Calculated properties

Within r2SCAN+rVV10, a loss peak (mostly the Si-H stretch of SiH bonded to four Mo) in the infrared difference spectrum (after less before, reacting groups only, field normal to the surface, 20 cm-1 line width) of the step SiH2* → SiH* + H* (earlier: SiH4 dissociates at its bond to H, then the fragment gives H to the face) on bare Mo(110) (1.1 nm² cell) (remark: such values missed their lab check in r2SCAN+rVV10; the product may have lower forms) is found to have a harmonic vibrational frequency of 2182 cm^-1.
Within PBEsol ΔSCF on r2SCAN+rVV10 geometries, a C atom (in C5H5Mg; bonded to H, 2 C and Mg; one of 5 alike) of the adsorbed product of the step Ge-H* + MgCp2 → Ge-Mg(C5H5)* + CpH on Ge(100)-(2×1), with one H on each dimer atom (coverage 0.78 per nm²) (remark: its lab check passed, but had no case like this; the product may have lower forms) is found to have a C 1s binding energy (referenced to the vacuum level of the adsorbate-free surface, calibrated to one measured line) of 289.53 eV.
HCOOH/Ir(100) was studied in rev-vdW-DF2, where its adsorption zero-point energy difference, adsorbed minus free state equals 0.01 eV, its adsorbate net charge from Bader charge analysis equals 0.03 e, its Δφ on adsorption at 1.19 nm² per adsorbate equals -0.69 eV and its highest harmonic vibrational frequency of the adsorbate equals 3027 cm^-1.
An H atom (neighbours Zn at 1.73 Å (which has 3 O), In at 1.81 Å (5 O); nearest O at 2.57 and 2.67 Å) at an O vacancy holding one H (charge -1; as H on metal; the missing O was bonded to 2 In and 2 Zn; nearest metals Zn at 2.0 Å, In at 2.0 Å, Zn at 2.2 Å, In at 2.4 Å and Zn at 3.1 Å) in amorphous multicomponent oxide with In, Ga and Zn cations in a mole ratio of 5:1:6 was studied in LAK on r2SCAN geometries (remark: such values missed their lab check, which had only other elements; a learned potential made the glass; it may ionize in a larger cell; metals trap two of the electrons, and in HSE06 such forms are almost never as stable as charge +1), where its C_Q(²H) equals 0.067 MHz and its EFG tensor asymmetry equals 0.33.
Within RPBE on r2SCAN geometries, dissolved Pd in Os (space group P63/mmc) (remark: the same calculation in r2SCAN missed its lab check on differences between solutes) is found to have an activation energy for vacancy-mediated diffusion at equilibrium, referenced to the most stable site of 5.67 eV.
Within HSE06-D3(BJ)//r2SCAN+rVV10 with a CCSD(T) cluster correction, the etch step F(g) → F (on its neighbour Si), with the surface's C-Si parted (the first reaction of F• near the C-Si back bond of (*Si)3CF) on 4H-SiC(000-1) surface terminated by one F on every topmost C atom (periodic surface cell, 0.98 nm² in area) (remark: not checked against measurements; on the hexagonally stacked one of this polytype's two terraces) is found to have an adsorption energy of the reactant in the initial state, negative when bound of -0.01 eV.
Ga on As's site next to O on As's site in zinc-blende GaAs (space group F-43m) (charge -1, Cs symmetry, local vibrational mode: the highest of 2 found about its light atoms) was studied in r2SCAN meta-GGA, where its ν_harm(¹⁸O) − ν_harm(¹⁶O) for isotopic substitution of the defect O equals -20.4 cm^-1.
Si2H6 adsorbed on the F-precovered (16.9 nm⁻²), Si-terminated (112) surface of tetragonal MoSi2 (slab area 1.24 × 10⁻¹⁴ cm² per cell) was studied in rev-vdW-DF2 (remark: the surface itself rearranges; the layer has a lower arrangement that the search missed; may include a further rebuilding of the surface), where its adsorbate net charge from Bader charge analysis equals 0.04 e, its adsorption-induced work function change equals -0.12 eV and its highest harmonic vibrational frequency of the adsorbate equals 2172 cm^-1.
A Mo atom (bonded to 1 O at 2.23 Å and 10 Mo at 2.65 to 3.26 Å; 3.1 Å from the defect's centre; in the electrode's outer plane) at H on O's site (1.8 Å into the monoclinic HfO2(010) from the electrode's outer plane) in a stack of monoclinic HfO2(010) between Mo(110) electrodes was studied in r2SCAN ΔSCF (remark: atoms' shifts narrowly missed their lab check; one small model of the interface; atoms move off their sites), where its Mo 3d chemical shift relative to the same atom in the absence of the defect equals -0.22 eV.
The complex formed by a vacancy on the O sublattice and Nb substituting for Zr (V_O–Nb_Zr) in monoclinic ZrO2 (charge 0, spin 1/2, on the O site with 4 Zr at a mean 2.21 Å, about C1 symmetry, nucleus: Zr with 6 O at 2.07 to 2.22 Å, 3.39 Å from the atom with the most spin) was studied in PBEsol on HSE06 geometries (remark: hardly checked against measurements for such a metal; the isotropic part lacks core polarization), where its ⁹¹Zr dipolar hyperfine term T (A∥ = a_iso + 2T) equals 1.57 MHz.
Within RPBE on r2SCAN+rVV10 geometries, a shorted capacitor of polar (Pca21) Hf0.5Zr0.5O2 (111) between Ru(0001) electrodes (6 cation planes thick, ordered alloy, hcp Ru strained to fit the film, abrupt single-domain model, polarization counted from cubic fluorite, with Ta in place of the metal of the electrode's first plane at its top interface, at the bottom electrode) (remark: the same calculation in r2SCAN+rVV10 missed its lab check; an electrode reconstructed; includes any change in the interface's bonding) is found to have a Φn(P away from electrode) − Φn(P toward electrode) of -0.25 eV.
Within HSE06 hybrid DFT, the complex formed by Ca substituting for Al and Be substituting for Al (Ca_Al–Be_Al) in AlN (aluminum nitride) (charge -1, spin 1/2, about C1 symmetry, nucleus: N with 1 Be at 1.80 Å and 3 Al at 1.88 to 1.89 Å, 2.62 Å from the atom with the most spin) is found to have a nitrogen-14 hyperfine interaction tensor eigenvalue closest to zero of 9.19 MHz, a principal component of A(¹⁴N) with the second-largest magnitude of 9.21 MHz, a largest-magnitude principal value of the ¹⁴N hyperfine tensor of 26.8 MHz and a core spin-polarisation contribution to the ¹⁴N Fermi contact term of -5.62 MHz.
Within HSE06 on r2SCAN geometries, an In atom (bonded to 5 O; to 6 O without the defect; 2.12 Å from the defect) at an O vacancy (charge +2; the missing O was bonded to 4 In; nearest metals In at 2.1 Å, In at 2.2 Å, In at 2.2 Å, In at 2.2 Å and Ga at 3.4 Å) in amorphous In-Ga oxide (In:Ga = 1:1) (remark: such values missed their lab check, which had only other elements; a learned potential made the glass) is found to have a C_Q(¹¹⁵In) of -264 MHz.
The reaction Ge-Se + NH3 → Ge-NH2 + H-Se of one molecule with one Ge-Se bond in amorphous GeSe (at one 2.5 Å bond picked for a low transition state, with the attacked Ge bonded to 2 Se, and the leaving Se to 2 Ge at an angle of 93° to the bond) was studied in PBE0-D3(BJ) on r2SCAN+rVV10 geometries (remark: a learned potential made the glass), where its calculated gamma-point energy gap of the simulation cell before exposure to the molecule equals 1.92 eV and its calculated reactant-state energy gap of the cell at the Gamma point (molecule alongside) equals 1.90 eV.
Within r2SCAN with half a core hole, an O atom (of a hydroxyl; neighbours In at 2.23 Å (which has 5 O), In at 2.23 Å (5 O), In at 2.27 Å (6 O); H at 0.988 Å; 0.99 Å from the defect) at interstitial H (charge +1; as a hydroxyl; nearest metals In at 2.6 Å, In at 2.8 Å, In at 2.9 Å, In at 2.9 Å and In at 3.1 Å) in amorphous In-Zn-O with In:Zn = 5:1 (broadened by 1 eV, energy scale aligned to the experimental peak of ZnO) (remark: such values missed their lab check; a learned potential made the glass) is found to have a rising-edge energy at 0.25 Mb in the O K-edge absorption spectrum of 533.29 eV, a center of mass of the O K-edge XAS spectrum between 528 and 548 eV of 539.92 eV, an E_peak (O K-edge XAS, peak 1 of 3) of 535.1 eV, an E_peak (O K-edge XAS, 2nd of 3 peaks) of 540.1 eV and a photon energy at the 3rd of 3 O K-edge absorption maxima of 545.4 eV.
SiMe3(NHSiMe3) adsorbed on bare rutile TiO2(110) (coverage 0.87 per nm², intact) was studied in r2SCAN+rVV10, where its closest bonding distance of adsorbate C to surface Ti equals 2.75 angstrom, its closest bonding distance of adsorbate N to surface Ti equals 2.62 angstrom, its N-H(ads)···O hydrogen bond length (shortest, H···O) equals 2.17 angstrom, its largest change in Si-N bond length on adsorption equals 0.067 angstrom, its largest change in N-H bond length on adsorption equals 0.019 angstrom and its largest change in Si-C bond length on adsorption equals -0.011 angstrom.
Within rev-vdW-DF2//r2SCAN+rVV10, the reaction H2 → H* + H* (dissociative adsorption) on bare cubic TaN(100), distorted (slab model with a 1.54 nm² lateral cell) (remark: not checked against measurements; its electronic state is in doubt; other bonds change too; the ideal slab's distortion is peculiar to this cell) is found to have a ΔE_ads before reaction (negative if bound) of -0.10 eV and an E_rxn (product vs. separated reactants) of -0.91 eV.
Cu substituting for Al (Cu_Al) in Al4 As1 Sb3 (space group No. 215) (atomically ordered alloy) was studied in HSE06 hybrid DFT (remark: this method missed its lab check on levels), where its 0–0 transition energy for electron capture starting from charge state -1 equals 0.58 eV, its Franck–Condon relaxation energy on electron trapping by the -1 charge state equals 0.15 eV, its average phonon energy for electron capture in charge state -1 equals 28 meV, its lower bound on the electron–phonon coupling strength (Huang–Rhys S) for electron capture at defect charge -1 equals 5.3, its classical energy barrier to non-radiative electron capture by the defect in charge state -1 equals 0.32 eV and its emission peak energy for radiative electron capture in charge state -1 equals 0.44 eV.
Within HISS, the N2 interstitial in amorphous In-Zn oxide with a cation ratio of In:Zn = 1:2 (remark: a learned potential made the glass; not checked against measurements; a lower hop is often missed; one hop doesn't show how mobile it is) is found to have a spread (1σ) over sites adjacent to voids in the lowest barrier for an elementary N2 diffusion step at charge 0 of 0.79 eV.
The etch step (*O)2SiF2 + HCl(g) + NH3(g) → (*O)SiClF2 + *OH + NH3(g) (HCl breaking the Si-O back bond, with NH3 as the proton's relay; once the site has reacted with 1 HF) on low-cristobalite SiO2(101) carrying 4.9 single silanol (≡Si–OH) sites per nm² (simulation box with 1.63 nm² in-plane area) was studied in HSE06-D3(BJ)//r2SCAN+rVV10 with a ωB97M-V cluster correction (remark: not checked against measurements; a better way to the gas may need less), where its E_des of the gaseous product equals 0.67 eV.
Within r2SCAN+rVV10 on rev-vdW-DF2 geometries, an ordered monolayer of the carboxylic acid C12H24O2 (R-COOH → RCOO* + ½ H2, R = undecyl) on pristine Ag(111) (4.63 × 10¹⁴ molecules/cm², 1 per cell) (remark: not checked against measurements) is found to have a SAM formation energy per molecule vs the unfunctionalized surface and gas-phase precursor (negative if exothermic) of -1.29 eV and a work function of the bare surface of 4.53 eV.
Li migration by the vacancy mechanism in Ta2AlC (space group P63/mmc) (on Al's site, paired with a vacancy of Al) was studied in PBEsol on r2SCAN geometries (remark: the same calculation in r2SCAN missed its lab check; diffusion in real samples may be far faster), where its Q with thermal equilibrium vacancies (relative to bulk Al) equals 3.96 eV.
Within r2SCAN-D4/SMD//B3LYP-D4, the aqueous-phase reaction Ga(OH)2(H2O)-NHGa(OH)2(H2O) + H2O2 breaking the Ga-N bond but not the O-O bond of H2O2 (cluster model of GaN) (3 additional explicit water molecules, 1 M etchant, pathway in which the metal first binds the incoming group) (remark: this method missed its lab check; the metal has fewer neighbors than in many solids, so may react far more easily than its film; the metal may hold too few waters; ωB97M-V's barriers on metals are below measured ones; forms with a further bridge, which can be much lower, were left out) is found to have a log10(k_Eyring/s⁻¹) per bond at 25 °C with 1 mol/L etchant of -0.4.
Within r2SCAN + harmonic transition-state theory, O interstitial migration in V2N (vanadium nitride) (space group No. 162) (along the fastest diffusion direction, in the (001) plane) (remark: not checked against measurements; one saddle of the network is mostly a move of host atoms, with an assumed prefactor) is found to have a log₁₀ D (D in m²/s) at 100 °C of -27.4, a log₁₀ D (D in m²/s) at 400 °C of -18.2, a log₁₀ D (D in m²/s) at 800 °C of -14.0, an apparent activation energy of the diffusion coefficient at 400 °C of 1.51 eV and a log10 D0 (D0 in m²/s, T = 400 °C) of -6.9.
Within r2SCAN+rVV10, the reaction N-SiHCl2* + H → N-SiCl2* + H2 (hydrogen abstraction by a radical; following N-H* + SiHCl3 → N-SiHCl2* + HCl; the grafted Si is bonded to one NH of the surface) on β-Si3N4(0001) with respective NH2 and NH surface densities of 6.0 and 6.0 nm⁻² (simulation box cross-sectional area: 1.50 nm2) is found to have a vibrational zero-point energy of the separated products relative to the separated reactants of 0.02 eV.
the reaction RuCp2* → Ru(cyclo[CCHCHCHCH])(Cp)* + H* on Ru(10-15) precovered with 8.9 CO per nm² (slab area 1.69 × 10⁻¹⁴ cm² per cell) was studied in harmonic transition-state theory on RPBE//rev-vdW-DF2 (remark: any barrier to entering the layer is left out; may be too fast, as any rise to the separated fragments isn't counted), where its log10 of the reactive sticking probability at 300 °C, assuming no blocking by the layer equals -37.9.
Within PBE0-D3(BJ)//ωB97X-D3(BJ), the protonolysis reaction BCl3(g) + HBr(g) → BBrCl2(g) + HCl(g) is found to have an enthalpy of reaction at 298 K of 10.8 kJ/mol.
A Ga atom (bonded to 4 O; 3.15 Å from the defect) at interstitial H (charge -1; as a hydroxyl; nearest metals Ga at 2.4 Å, Ga at 2.6 Å, Ga at 2.8 Å, Ga at 2.8 Å and Ga at 2.9 Å) in Ga2O3 in the amorphous phase was studied in LAK on r2SCAN geometries (remark: such values missed their lab check; a learned potential made the glass; metals trap two of the electrons), where its C_Q (e²qQ/h) of ⁷¹Ga equals 29.0 MHz.
Within r2SCAN + Landauer transport, the CsCl-type RuAl Σ3 (111)[1-10] symmetric tilt boundary with W replacing Ru (number of solute atoms per unit GB area = 3.24 nm⁻²) (remark: this method missed its lab check on pure metals' clean boundaries; may not be converged) is found to have a solute contribution to the specific grain boundary resistance of 0.7 fΩ m², a RA product of 2.20 fΩ m², a mean electron reflectivity of 75.3 % and a Landauer conductance per unit area of 0.3419 ×10¹⁵ S/m².
Within DFT (PBEsol), polar orthorhombic (Pca21) ZrO2 with Zn on 6.25% of the cation sites and W on 6.25% of the cation sites (cell and ions relaxed to zero stress, single Zr28Zn2W2O64 SQS cell) (remark: not checked against measurements) is found to have a K_VRH of 188 GPa and a GH of 91 GPa.
the reaction NH2NH* → NH2N* + H* on Rh(100) was studied in harmonic transition-state theory on optB88-vdW//rev-vdW-DF2 (remark: the same calculation in rev-vdW-DF2 missed its lab check on barriers), where its log10(k1/s⁻¹), forward step, T = 200 °C equals 4.6, its log10(k1/s⁻¹), forward step, T = 300 °C equals 6.3, its log10(k1/s⁻¹), forward step, T = 400 °C equals 7.5 and its log10 of the reverse rate coefficient in s⁻¹ per surface site at 300 °C, for unit coverages of the reacting species equals 3.4.
A Zn atom (bonded to 4 O; 3.18 Å from the defect) at an O vacancy (charge +2; the missing O was bonded to 1 Ga and 3 Zn; nearest metals Zn at 2.3 Å, Zn at 2.5 Å, Zn at 2.6 Å, Ga at 2.8 Å and Zn at 3.2 Å) in amorphous multicomponent oxide with In, Ga and Zn cations in a mole ratio of 1:3:6 was studied in r2SCAN meta-GGA (remark: such values missed their lab check; a learned potential made the glass; includes a lasting rearrangement of the glass; the sign means little, as η is near 1), where its ⁶⁷Zn quadrupole coupling constant (C_Q) equals 22.8 MHz and its EFG tensor asymmetry equals 0.94.